First-principles data

compound, space group, system, functional, remark, result, measured
Hf₄Fe₃Zn, P4/mmm, -, DFT-LDA, doubtful, "near-Fermi-level density of states (DOS, window half-width ≈ 0.2 eV) 0.605 states/eV per atom", -
SrPbSn₂O₆, I4̄2m, "biaxial ε∥ = +3%, (100) plane", r2SCAN meta-GGA, -, volume per atom 13.9 Å^3/atom, -
C₁₆H₁₀ZnN₄O₂, P1̄, P = 6 GPa, rVV10, -, hole conductivity effective mass (directional harmonic mean) 1.606 m_e, -
Cu₆GaSb, Pmm2, strained +2.25% in shear between [001] and [100], PET-OMat-S (machine-learned potential), -, E_strained − E_unstrained 1.075 meV/atom; shearing stress 1.109 GPa, -
V₂Pt₂S₆TeSe, P1, NSP calculation, r2SCAN+D3(BJ), -, lattice parameter along the a axis 6.748 Å; lattice constant b 6.745 Å; c 6.835 Å; ρ 6.329 g/cm^3; mean distance to the closest neighbouring atom 2.348 Å, -
Nb₄Zn₃, P6/mmm, using the Nb₄Al₃ cell parameters, PET-OMAD-S (machine-learned potential), -, elastic constant C44 77.99 GPa; VRH Poisson's ratio 0.261; polycrystalline longitudinal sound velocity 5.283 km s⁻¹; shear sound speed (polycrystalline) 3.006 km s⁻¹; θD from elastic constants 391.1 K, -
BaSnCuSe₃, P2₁/m, "biaxial ε∥ = -1%, (010) plane", r2SCAN meta-GGA, -, volume per atom 26.8 Å^3/atom, -
Ag₃BiSe₄, P4̄3m, -, SG4, -, ΔEf -0.01 eV per atom, -
BiNbO₄, C2/c, "biaxial ε∥ = -0.75%, (010) plane", HSE06 hybrid DFT, -, calculated energy band gap 3.74 eV, unstrained BiNbO4 (phase not stated): band gap = 2.6 eV
CaC₂, I4/mmm, "biaxial ε∥ = -1.2%, (110) plane", DFT (PBEsol), -, hole conductivity effective mass (directional harmonic mean) 2.132 m_e; E_strained − E_unstrained 2.919 meV/atom; average in-plane stress (tensile positive) -2.476 GPa, -
Ni₅Al₆, Immm, -, r2SCAN meta-GGA, -, lattice parameter along the a axis 3.999 Å; lattice constant b 5.760 Å; c 11.93 Å; ρ 5.505 g/cm^3; mean distance to the closest neighbouring atom 2.451 Å; distance from nickel to the closest atom in its first coordination shell 2.430 Å, -
SnSi₅N₈, F4̄3m, -, DFT (PBEsol), without LO-TO splitting, ω_max(Γ) 1023 cm-1, -
LuMoN₃, Ama2, -, r2SCAN meta-GGA, -, calculated direct band gap 1.736 eV, -
Co₄Pd₃Ni₂, C2/m, -, r2SCAN meta-GGA, -, total magnetic moment per atom 1.11 μ_B/atom, -
Na2AlNiO4, P2/m, -, MACE-MPA-0+D3(BJ) (machine-learned potential), not the ground state, volume per atom 9.7 Å^3/atom, -
Y₂CoAuO₆, R3̄, -, BEEF-vdW, -, total magnetic moment per atom 0.20 μ_B/atom, -
In₂CuAu₃Sn₃, P3m1, -, r2SCAN meta-GGA, doubtful, "near-Fermi-level density of states (DOS, window half-width ≈ 0.2 eV) 0.288 states/eV per atom", -
Ba3MgTa2S9, P-3m1, -, mBJ, -, hole conductivity effective mass (directional harmonic mean) 0.667 m_e, -
Cr₂OSBr₂, Pmmn, P = 1.5 GPa, r2SCAN+rVV10, -, maximum spin magnetic moment on a single atom 2.739 Bohr magnetons, -
MnAl₆Si₂, P6̄2m, -, r2SCAN meta-GGA, -, "near-Fermi-level density of states (DOS, window half-width ≈ 0.2 eV) 0.281 states/eV per atom; polycrystalline shear modulus in the Voigt-Reuss-Hill approximation 61.61 GPa; Young's modulus E in the Hill approximation 154.3 GPa; elastic constant C11 205.7 GPa; elastic constant C12 67.91 GPa; elastic constant C13 70.38 GPa", -
Ti6NiS2, P-62m, -, PET-OMat-S (machine-learned potential), -, ΔEf -0.77 eV per atom, -
Ag2HgGeS2Se2, Fmm2, -, HSE06 hybrid DFT, -, volume per atom 25.0 Å^3/atom, -
Ca₃Sc₃Ge₂TaO₁₄, P321, using the Ca₃Sc₃Si₂TaO₁₄ cell parameters, HSE06 hybrid DFT, -, calculated energy band gap 6.05 eV, -
Sr₂NiCuAs₂, P6̄m2, -, DFT (PBEsol), -, ΔEf -0.80 eV per atom, -
Ba₆As₃P, Cm, -, DFT (PBEsol), -, ρ 4.948 g/cm^3; mean distance to the closest neighbouring atom 3.282 Å; lattice parameter along the a axis 16.74 Å; lattice constant b 5.517 Å; c 9.553 Å; cell angle beta (conventional cell) 124.8 °, -
Cu2BiSbS2Cl4, Amm2, -, HSE06+D3, -, volume per atom 21.8 Å^3/atom, -
Na3CrH6, C2/m, -0.5% biaxial strain in the (001) plane, r2SCAN meta-GGA, -, total magnetic moment per atom 0.30 μ_B/atom, -
NiCo3, P4/nmm, -, EAM (force field), without LO-TO splitting, ω_max(Γ) 317 cm-1, -
Pb₄Si₃, R3m, -, SevenNet-0 (machine-learned potential), -, ΔEf 0.46 eV per atom, -
PdNi₂InSb, P3m1, "+3% equibiaxial strain in (0001), other strain components zero", MACE-MPA-0 (machine-learned potential), -, E_strained − E_unstrained 24.13 meV/atom; average in-plane stress (tensile positive) 7.017 GPa, -
α-MoB₂, P6/mmm, -, DFT (PBEsol), -, "near-Fermi-level density of states (DOS, window half-width ≈ 0.2 eV) 0.488 states/eV per atom; average Fermi velocity 6.439 10⁵ m/s; polycrystalline shear modulus in the Voigt-Reuss-Hill approximation 174.7 GPa; Young's modulus E in the Hill approximation 443.4 GPa; elastic constant C11 618.5 GPa; elastic constant C12 135.7 GPa", MoB2 (phase not stated): Young's modulus = 569 GPa
Sn₆Se₅Te, P3̄m1, -, PET-OMAD-S (machine-learned potential), -, polycrystalline shear modulus in the Voigt-Reuss-Hill approximation 23.08 GPa; Young's modulus E in the Hill approximation 60.12 GPa; elastic constant C11 80.20 GPa; elastic constant C12 27.21 GPa; elastic constant C13 43.62 GPa; elastic constant C33 66.97 GPa, -